Simulation summary

ordered Zn<sub>0.75</sub>Hg<sub>0.25</sub>S (space group P-43m, No. 215) / hybrid DFT (HSE06) / density 5.107 g/cm³ / mean distance to the nearest neighbour 2.384 Å / lattice constant a 5.547 Å / mean distance from Zn to its 4 nearest neighbours 2.363 Å
BaSi<sub>3</sub>Zn<sub>4</sub> (space group P4/mmm, No. 123) / DFT (r2SCAN) / density 5.300 g/cm³ / mean distance to the nearest neighbour 2.637 Å / lattice constant a 4.427 Å / lattice constant c 7.723 Å / mean distance from the Ba site to its 16 nearest neighbours 3.357 Å
Ge<sub>3</sub>HfO<sub>8</sub> (space group C2/m, No. 12) / DFT (r2SCAN) / density 7.188 g/cm³ / mean distance to the nearest neighbour 1.906 Å / lattice constant a 8.967 Å / lattice constant b 5.972 Å / lattice constant c 4.526 Å / β of the conventional cell 91.14 °
Ba2LuAsO6 (space group Fm-3m) / DFT (r2SCAN) / density 7.637 g/cm³ / mean distance to the nearest neighbour 2.103 Å / lattice constant a 8.142 Å / mean distance from the As site to its 6 nearest neighbours 1.866 Å
Cs<sub>2</sub>O<sub>4</sub>W (space group I-42m, No. 121) / hybrid DFT (HSE06) / density 3.643 g/cm³ / mean distance to the nearest neighbour 2.125 Å / lattice constant a 6.915 Å / lattice constant c 9.792 Å / mean distance from the Cs site to its 4 nearest neighbours 3.000 Å
ordered MoGe<sub>0.5</sub>Si<sub>1.5</sub> (space group Amm2, No. 38) / DFT (r2SCAN) / density 7.008 g/cm³ / mean distance to the nearest neighbour 2.598 Å / lattice constant a 4.571 Å / lattice constant b 4.572 Å / lattice constant c 7.910 Å / mean distance from the Mo site to its 10 nearest neighbours 2.634 Å
NbAgCoNi3 (space group R3m) / DFT-PBEsol / density 9.874 g/cm³ / mean distance to the nearest neighbour 2.477 Å / lattice constant a 4.688 Å / lattice constant c 11.55 Å / mean distance from Co to its 6 nearest neighbours 2.354 Å / mean distance from Ni to its 6 nearest neighbours 2.347 Å
Au<sub>2</sub>K<sub>3</sub>P<sub>2</sub>Rb (space group Pm, No. 6) / DFT (r2SCAN) / density 4.733 g/cm³ / mean distance to the nearest neighbour 2.872 Å / lattice constant a 6.146 Å / lattice constant b 6.257 Å / lattice constant c 6.258 Å / β of the conventional cell 106.2 °
CuHg<sub>2</sub>S<sub>4</sub>Sb (space group I-42m, No. 121) / DFT (r2SCAN) / density 6.011 g/cm³ / mean distance to the nearest neighbour 2.409 Å / lattice constant a 5.878 Å / lattice constant c 11.43 Å / mean distance from the Hg site to its 4 nearest neighbours 2.580 Å
Au2HPS4 (space group P1) / DFT-PBEsol / density 5.300 g/cm³ / mean distance to the nearest neighbour 1.949 Å / lattice constant b 5.933 Å / lattice constant c 6.393 Å / mean distance from the Au site to its 4 nearest neighbours 2.700 Å
Al2GaP3Ge3S3 (space group P31m) / r2SCAN+D3(BJ) / density 3.353 g/cm³ / mean distance to the nearest neighbour 2.317 Å / lattice constant a 6.250 Å / lattice constant c 7.768 Å / mean distance from Al to its 4 nearest neighbours 2.335 Å / mean distance from Ga to its 4 nearest neighbours 2.371 Å
Se<sub>4</sub>SnY<sub>2</sub> (space group C2/m, No. 12) / hybrid DFT (HSE06) / density 4.880 g/cm³ / mean distance to the nearest neighbour 2.844 Å / lattice constant a 15.56 Å / lattice constant b 4.140 Å / lattice constant c 7.164 Å / β of the conventional cell 115.5 °
As<sub>2</sub>Cu<sub>2</sub>KNa<sub>3</sub> (space group Pm, No. 6) / hybrid DFT (HSE06) / density 3.457 g/cm³ / mean distance to the nearest neighbour 2.723 Å / lattice constant a 5.692 Å / lattice constant b 5.429 Å / lattice constant c 6.146 Å / β of the conventional cell 103.2 °
ordered Sb<sub>0.5</sub>As<sub>2.5</sub>Ga<sub>2</sub> (space group R3m, No. 160) / DFT (r2SCAN) / density 5.189 g/cm³ / mean distance to the nearest neighbour 2.481 Å / lattice constant a 4.008 Å / lattice constant c 53.52 Å / mean distance from the Sb site to its 4 nearest neighbours 2.850 Å
HgCd5S3Se3 (space group P3m1) / DFT (r2SCAN) / density 5.577 g/cm³ / mean distance to the nearest neighbour 2.590 Å / lattice constant a 4.252 Å / lattice constant c 20.83 Å / mean distance from the Cd site to its 4 nearest neighbours 2.609 Å
CaMgAg4Se8 (space group I-4) / DFT (r2SCAN) / density 5.705 g/cm³ / mean distance to the nearest neighbour 2.561 Å / lattice constant a 7.266 Å / lattice constant c 12.43 Å / mean distance from Ca to its 8 nearest neighbours 3.055 Å / mean distance from Mg to its 8 nearest neighbours 2.905 Å